Calculated properties

Crystal; Space group; Case; Theory; Remark; Result
Hf3ZrO8; P-4m2; Ta substituting for Hf (site 1 of 2), 8.33% Ta; LDA; -; "M_tot per cell 0.911 μ_B; maximum spin magnetic moment on a single atom 0.632 μ_B"
TaAs2; C2/m; (110) surface, 9.3 Å film; PBEsol; -; surface formation energy 1.58 J/m²
ε-Cu3Sn; Pmmn; (100) surface, 4.3 Å film; LDA; -; E_vac − E_F 4.82 eV
Al4 Rh1 Ru3; Im3̄m; point defect Cu_{Rh}, 1 in 4; PBEsol; -; substitution energy 1.28 eV
Ti2PtZn; P4mm; -; MACE-MPA-0 (machine-learned potential); -; wavenumber of the lowest-lying optical phonon at the Brillouin zone centre (negative if imaginary) 120.6 cm-1
Hf1 Se4 Ta1; -; point defect Cl_{Se} (next to 1 Hf and 2 Ta) in a sheet, under -3% of biaxial strain in its plane, 12.5% Cl; PBE; doubtful; E_vac − E_F 4.93 eV
LaCu2In; Fm-3m; neutral In-on-La antisite, 32-atom cell; r2SCAN; -; density of states within about 0.4 eV of the Fermi energy 0.411 states/eV per atom
silver tantalate; R3̄c; -; PBE0@PBE; -; calculated smallest direct gap 4.525 eV
Cd1 Mn1 Te2; R3m; (112̄0) slab, 6.9 Å film; PBE; not the ground state; maximum spin magnetic moment on a single atom 4.302 μ_B
Mo1 Nb1 S8 Ta1 V1; Pmmm; -; PBE; doubtful: the cell and its end members may not have kept one structure; mixing energy relative to NbMoV₂S₈ and NbMoTa₂S₈ in the Pmmm structure -6.588 meV atom⁻¹
Al4 Ta1 Ti1; Amm2; point defect Zn_{Al} (site 4 of 4), 1 in 24; PBEsol; -; "a-axis length 3.977 Å; b 3.892 Å; cell parameter along the c axis 12.12 Å; doped-site bond distance d_avg, averaged over the 12 nearest neighbours 2.818 Å; volume change per atom -0.283 %"
Ca2 Cl1 Sb1; P3m1; (112̄0) slab, 11.4 Å film; r²SCAN+rVV10; doubtful: it includes the strain energy of another functional's geometry; surface formation energy 0.60 J/m²
wurtzite SiGe; -; (101̄0) slab, 13.6 Å film, hydrogen-capped; HSE06@PBE; -; E_vac − E_VBM 4.69 eV
C1 Ge5; Imm2; (100) slab, 7.6 Å film; PBE; -; "mean nearest-neighbour distance 2.137 Å; film thickness (nucleus to nucleus) 6.482 Å; minimum interatomic distance 1.908 Å"
Au1 I3 Rb1; C2/m; -; PBEsol; -; enthalpy of formation -0.85 eV/atom
Pb2 Se3 Sn1; P2/m; point defect V_{Se}× (site 2 of 4), 24-atom cell; LDA; -; calculated electronic gap between occupied and empty levels 0.000 eV